Simulation summary

formula & space group & method & result \\
\hline
KLiSrCl$_4$ & P2$_1$/m & r2SCAN+rVV10 & average partial charge on potassium by Bader partitioning 0.87 e; average partial charge on lithium by Bader partitioning 0.89 e; average partial charge on strontium by Bader partitioning 1.63 e; average partial charge on chlorine by Bader partitioning -0.85 e \\
Ba2AuGa3Ge4 & P-4m2 & DFT-r2SCAN & average partial charge on barium by Bader partitioning 1.28 e; average partial charge on gold by Bader partitioning -0.78 e; average partial charge on gallium by Bader partitioning 0.04 e; average partial charge on germanium by Bader partitioning -0.47 e \\
Ba3Ca & Fm-3m & DFT-r2SCAN & average partial charge on barium by Bader partitioning 0.39 e; average partial charge on calcium by Bader partitioning -1.16 e \\
NdP$_5$O$_{14}$ & P2$_1$/c & DFT-r2SCAN & average partial charge on neodymium by Bader partitioning 2.46 e; average partial charge on phosphorus by Bader partitioning 3.88 e; average partial charge on oxygen by Bader partitioning -1.56 e \\